{"formula": "HBr adsorbed on Si0.5Ge0.5(100)-(2×1), with one H on each dimer atom", "case": "coverage 0.82 per nm², intact", "xc": "r2SCAN+rVV10", "remark": "one random arrangement of the alloy", "net QTAIM charge of the adsorbate [e]": -0.03, "vacuum level shift upon adsorption [eV]": 0.12}
{"formula": "Pt(PF3)2 adsorbed on Si-terminated PtSi(011) (axes b < a < c)", "xc": "rev-vdW-DF2", "net atoms-in-molecules (AIM) charge of the adsorbate [e]": -0.45, "work function change upon adsorption at one adsorbate per 1.58 nm² [eV]": -0.07, "highest harmonic vibrational frequency of the adsorbate [cm^-1]": 859}
{"formula": "CH2CC on the Ru/Si-terminated CsCl-type RuSi(110) surface", "xc": "rev-vdW-DF2", "net atoms-in-molecules (AIM) charge of the adsorbate [e]": -1.10, "work function change upon adsorption at one adsorbate per 0.97 nm² [eV]": -0.17, "highest harmonic vibrational frequency of the adsorbate [cm^-1]": 3130}
{"formula": "CH3CH2CH2C adsorbed at the Al-terminated γ-TiAl(110) surface", "xc": "rev-vdW-DF2", "net atoms-in-molecules (AIM) charge of the adsorbate [e]": -1.80, "work function change upon adsorption at one adsorbate per 1.37 nm² [eV]": -0.28, "highest harmonic vibrational frequency of the adsorbate [cm^-1]": 3013}
{"formula": "adsorbed SiHOH on Mo(321)", "xc": "rev-vdW-DF2", "remark": "some starts fell apart, so it may be short-lived", "net atoms-in-molecules (AIM) charge of the adsorbate [e]": -0.46, "work function change upon adsorption at one adsorbate per 1.11 nm² [eV]": 0.24, "highest harmonic vibrational frequency of the adsorbate [cm^-1]": 3647}
{"formula": "Me-amd adsorbed on Sc/Si-terminated ScSi(010) (axes c < a < b)", "case": "Me-amd: N,N'-dimethylacetamidinate", "xc": "rev-vdW-DF2", "remark": "the program warned about an electronic state", "net atoms-in-molecules (AIM) charge of the adsorbate [e]": -0.76, "work function change upon adsorption at one adsorbate per 1.16 nm² [eV]": -0.41, "highest harmonic vibrational frequency of the adsorbate [cm^-1]": 3075}
{"formula": "HfCp2Cl2 adsorbed on amorphous SiO2 with 4.1 Si-CH3 per nm²", "case": "coverage 0.69 per nm², intact", "xc": "r2SCAN+rVV10", "remark": "one small patch, and a learned potential made the glass", "net QTAIM charge of the adsorbate [e]": 0.00, "vacuum level shift upon adsorption [eV]": 0.59}
{"formula": "octafluorocyclobutane adsorbed on bare Pt(111)", "case": "coverage 0.94 per nm², intact", "xc": "r2SCAN+rVV10", "net QTAIM charge of the adsorbate [e]": -0.06, "ΔΦ [eV]": -0.17}
{"formula": "EtI adsorbed on β-Si3N4(0001) with 6.0 F and 6.0 NH per nm²", "case": "coverage 0.67 per nm², intact", "xc": "r2SCAN+rVV10", "net QTAIM charge of the adsorbate [e]": 0.06, "vacuum level shift upon adsorption [eV]": -0.20}
{"formula": "Mo(NH2)(PF3) adsorbed on the Mo/N-terminated (001) surface of β-Mo2N", "xc": "rev-vdW-DF2", "remark": "some starts fell apart, so it may be short-lived", "net atoms-in-molecules (AIM) charge of the adsorbate [e]": -0.54, "work function change upon adsorption at one adsorbate per 1.08 nm² [eV]": -0.07, "highest harmonic vibrational frequency of the adsorbate [cm^-1]": 3426}
{"formula": "CF3 adsorbed on bare Rh(111)", "case": "coverage 1.01 per nm², intact", "xc": "r2SCAN+rVV10", "net QTAIM charge of the adsorbate [e]": -0.36, "ΔΦ [eV]": 0.40, "absolute value of the Hirshfeld magnetic moment on the adsorbate [μ_B]": 0.00}
{"formula": "H adatom on Ir(111) precovered with 3.9 C atoms per nm²", "case": "1.03 nm² cell", "xc": "rev-vdW-DF2", "remark": "the layer rearranges into a lower form than its reference; the search may have missed a lower arrangement of the layer", "net atoms-in-molecules (AIM) charge of the adsorbate [e]": -0.05, "Δφ on adsorption [eV]": -0.01, "highest harmonic vibrational frequency of the adsorbate [cm^-1]": 2128}
{"formula": "CH3C(CH)NH adsorbed on Al/Ni-terminated NiAl(110)", "xc": "rev-vdW-DF2", "net atoms-in-molecules (AIM) charge of the adsorbate [e]": -1.18, "work function change upon adsorption at one adsorbate per 0.94 nm² [eV]": -0.87, "highest harmonic vibrational frequency of the adsorbate [cm^-1]": 3434}
{"formula": "SiI2OC(CH3)(CHC(CH3)(O)) on the Si-terminated CoSi2(111) surface", "xc": "rev-vdW-DF2", "net atoms-in-molecules (AIM) charge of the adsorbate [e]": -1.35, "work function change upon adsorption at one adsorbate per 1.49 nm² [eV]": -0.42, "highest harmonic vibrational frequency of the adsorbate [cm^-1]": 3034}
{"formula": "BuSH adsorbed on hydroxylated anatase TiO2(001), with 4.7 terminal OH per nm²", "case": "coverage 0.78 per nm², intact", "xc": "r2SCAN+rVV10", "remark": "the real surface's reconstruction is left out", "net QTAIM charge of the adsorbate [e]": 0.08, "vacuum level shift upon adsorption [eV]": -0.10}
{"formula": "HexSH adsorbed on Ru(0001), with a full layer of H in fcc hollows", "case": "coverage 0.99 per nm², intact", "xc": "r2SCAN+rVV10", "net QTAIM charge of the adsorbate [e]": -0.01, "ΔΦ [eV]": -0.42}
{"formula": "CHF3 on TiN(111) with θ(O) = 1 ML in the next N lattice positions and θ(H) = 1/3 ML on top of the O", "case": "coverage 1.08 per nm², intact", "xc": "r2SCAN+rVV10", "remark": "an idealized termination", "net QTAIM charge of the adsorbate [e]": -0.01, "ΔΦ [eV]": 0.45}
{"formula": "MoF6 on Si-terminated tetragonal MoSi2(112) at an initial Si adatom coverage of 16.9 × 10¹⁴ cm⁻²", "case": "1.24 nm² cell", "xc": "rev-vdW-DF2", "remark": "the layer rearranges into a lower form than its reference; the layer has a lower arrangement that the search missed", "net atoms-in-molecules (AIM) charge of the adsorbate [e]": -1.53, "Δφ on adsorption [eV]": 1.00, "highest harmonic vibrational frequency of the adsorbate [cm^-1]": 690}
{"formula": "octafluorocyclobutane adsorbed on bare Si(100), with buckled dimers (p(2×2))", "case": "coverage 0.85 per nm², intact", "xc": "r2SCAN+rVV10", "remark": "at best metastable, as a reacted form is lower in r2SCAN+rVV10", "net QTAIM charge of the adsorbate [e]": -0.08, "vacuum level shift upon adsorption [eV]": -0.11}
{"formula": "BuSH adsorbed on bare W(110)", "case": "coverage 0.88 per nm², intact", "xc": "r2SCAN+rVV10", "remark": "at best metastable, as a reacted form is lower in r2SCAN+rVV10", "net QTAIM charge of the adsorbate [e]": -0.22, "ΔΦ [eV]": -1.04}
{"formula": "CH2OH adsorbed on Co(0001)", "xc": "rev-vdW-DF2", "net atoms-in-molecules (AIM) charge of the adsorbate [e]": -0.30, "work function change upon adsorption at one adsorbate per 0.85 nm² [eV]": -0.62, "highest harmonic vibrational frequency of the adsorbate [cm^-1]": 3543}
{"formula": "HCOOH adsorbate on a clean bixbyite Y2O3(111) slab", "case": "coverage 0.52 per nm², intact", "xc": "r2SCAN+rVV10", "remark": "at best metastable, as a reacted form is lower in r2SCAN+rVV10", "net QTAIM charge of the adsorbate [e]": -0.28, "vacuum level shift upon adsorption [eV]": 0.18}
{"formula": "HfI4 adsorbed on bare C54-TiSi2(001)", "case": "coverage 0.64 per nm², intact", "xc": "r2SCAN+rVV10", "remark": "the thin slab distorts; the surface is metastable, as it has a lower form", "net QTAIM charge of the adsorbate [e]": -0.76, "ΔΦ [eV]": 0.35}
{"formula": "oxygen adatom on the aluminum-terminated Al3Ti(110) surface", "xc": "rev-vdW-DF2", "net atoms-in-molecules (AIM) charge of the adsorbate [e]": -1.65, "work function change upon adsorption at one adsorbate per 1.4 nm² [eV]": -0.03, "highest harmonic vibrational frequency of the adsorbate [cm^-1]": 586}
{"formula": "Ga(NEt2)3 adsorbed on bare Cu(111)", "case": "coverage 0.67 per nm², intact", "xc": "r2SCAN+rVV10", "net QTAIM charge of the adsorbate [e]": -0.21, "ΔΦ [eV]": -1.07}
{"formula": "adsorbed SiHCl2 on NiSi(111) (mixed Ni/Si termination, 2.6 Si/nm² preadsorbed)", "case": "1.16 nm² cell", "xc": "rev-vdW-DF2", "net atoms-in-molecules (AIM) charge of the adsorbate [e]": -0.08, "Δφ on adsorption [eV]": 0.23, "highest harmonic vibrational frequency of the adsorbate [cm^-1]": 2149}
{"formula": "Ta(CH3)(NH2)Cl2 adsorbate on an ε-TaN(10-11) slab with N termination", "xc": "rev-vdW-DF2", "remark": "some starts fell apart, so it may be short-lived", "net atoms-in-molecules (AIM) charge of the adsorbate [e]": -0.48, "work function change upon adsorption at one adsorbate per 1.12 nm² [eV]": 0.38, "highest harmonic vibrational frequency of the adsorbate [cm^-1]": 3387}
{"formula": "atomic Cl adsorbed on fluorinated α-Al2O3(0001), with 15.3 bridging F per nm²", "case": "coverage 0.73 per nm²", "xc": "r2SCAN+rVV10", "net QTAIM charge of the adsorbate [e]": 0.00, "vacuum level shift upon adsorption [eV]": 0.04, "absolute value of the Hirshfeld magnetic moment on the adsorbate [μ_B]": 0.96}
{"formula": "MoHCp adsorbed on Si-terminated Mo3Si(110)", "xc": "rev-vdW-DF2", "net atoms-in-molecules (AIM) charge of the adsorbate [e]": 0.09, "work function change upon adsorption at one adsorbate per 1.35 nm² [eV]": -0.58, "highest harmonic vibrational frequency of the adsorbate [cm^-1]": 3155}
{"formula": "Cp adsorbed on Si-terminated TiSi(210) (axes b < c < a)", "xc": "rev-vdW-DF2", "net atoms-in-molecules (AIM) charge of the adsorbate [e]": -0.45, "work function change upon adsorption at one adsorbate per 0.97 nm² [eV]": -0.37, "highest harmonic vibrational frequency of the adsorbate [cm^-1]": 3152}
{"formula": "CHF3 on free-standing monolayer MoS2 with 1/16 of the top-layer S atoms removed", "case": "coverage 0.72 per nm², intact", "xc": "r2SCAN+rVV10", "net QTAIM charge of the adsorbate [e]": -0.03, "vacuum level shift upon adsorption [eV]": 0.09}
{"formula": "NMe3 adsorbed on bare α-MoO3(010)", "case": "coverage 0.77 per nm², intact", "xc": "r2SCAN+rVV10", "remark": "the gap nearly closes, so it's sensitive to the cell and method", "net QTAIM charge of the adsorbate [e]": 0.49, "vacuum level shift upon adsorption [eV]": -1.46, "absolute value of the Hirshfeld magnetic moment on the adsorbate [μ_B]": 0.52}